Computed values

silicon, H<sub>i</sub>-Au<sub>Si</sub> complex, charge -1, spin 1/2, about C1 symmetry, nucleus: Si with 4 Si at 2.36 to 2.37 Å, 3.81 Å from the atom with the most spin by DD-PBE0 on HSE06 geometries (remark: the isotropic part lacks core polarization) → Fermi-contact hyperfine coupling a for silicon-29 -25.2 MHz, anisotropic ²⁹Si hyperfine constant b (A∥ = a + 2b) -4.45 MHz
4H-silicon carbide, Va<sub>Si</sub>-Va<sub>C</sub> complex, 4H polytype, charge 0, spin 1, on the hexagonal site of Si and the quasi-cubic site of C, about Cs symmetry, nucleus: Si with 4 C at 1.83 to 1.91 Å, 1.83 Å from the atom with the most spin, mean of 2 alike, the highest in isotropic coupling's size of 3 such by r2SCAN on HSE06 geometries (remark: the ground state is unsure; the isotropic part lacks core polarization) → Fermi-contact hyperfine coupling a for silicon-29 12.1 MHz, anisotropic ²⁹Si hyperfine constant b (A∥ = a + 2b) -0.29 MHz
β-silicon nitride, Zr<sub>Si</sub> center, charge -1, spin 1/2, about Cs symmetry, nucleus: Si with 4 N at 1.73 to 1.74 Å, 4.59 Å from the atom with the most spin by r2SCAN on HSE06 geometries (remark: the isotropic part lacks core polarization) → Fermi-contact hyperfine coupling a for silicon-29 -59.3 MHz, anisotropic ²⁹Si hyperfine constant b (A∥ = a + 2b) -3.16 MHz